DFT results

When O interstitial at the asymmetric Σ17 (1 5̄ 5)/(7̄ 1̄ 1) grain boundary in bcc Mo (misorientation 61.9°) (MLFF-screened site, rank 45 out of 60 counting from the most stable, areal solute concentration 0.71 atoms/nm²) is calculated with r2SCAN + Landauer transport (remark: this method missed its lab check on pure metals' clean boundaries), the specific resistance added to the clean boundary's is 0.049 fΩ m², the specific resistance is 1.00 fΩ m², the mean electron reflection probability (incident from the (1 -5 5) grain) is 53.3 %, the mean electron reflection probability (incident from the (-7 -1 1) grain) is 55.9 % and the Landauer conductance per area is 0.5457 ×10¹⁵ S/m².
When Co solute at the (112̄4)[11̄00] STGB in hcp Ru (dopant on Ru site, 3.1 dopant atoms/nm²) is calculated with PBEsol + Landauer transport (remark: the same calculation in r2SCAN missed its lab check on pure metals' clean boundaries; the functionals differ widely on the added resistance; what a magnetic solute adds depends strongly on the functional; the functionals differ on the solute's moment; may not be converged; its magnetic state is unsure), the specific resistance added to the clean boundary's is -0.015 fΩ m², the specific resistance is 0.726 fΩ m², the mean electron reflection probability is 56.0 % and the Landauer conductance per area is 0.7710 ×10¹⁵ S/m².
We ran r2SCAN + Landauer transport on Ni at the Σ9 (221)[1-10] symmetric tilt grain boundary in fcc Cu (substituting for Cu, 2.61 solute atoms per nm²) (remark: this method missed its lab check on pure metals' clean boundaries; the solute hardly binds there; the solute's site lies off the boundary plane; may not be converged) and found that its specific resistance added to the clean boundary's is 0.048 fΩ m², its specific resistance is 0.297 fΩ m², its mean electron reflection probability is 25.3 % and its Landauer conductance per area is 0.8510 ×10¹⁵ S/m².
When NiAl (CsCl structure) Σ3 (112)[11̄0] STGB containing Sn substituted for Ni (solute coverage of 4.98 nm⁻²) is calculated with LAK + Landauer transport (remark: the same calculation in r2SCAN missed its lab check on pure metals' clean boundaries; the solute changed the boundary's structure; may not be converged), the specific resistance added to the clean boundary's is 0.445 fΩ m², the specific resistance is 0.751 fΩ m², the mean electron reflection probability is 44.0 % and the Landauer conductance per area is 0.5858 ×10¹⁵ S/m².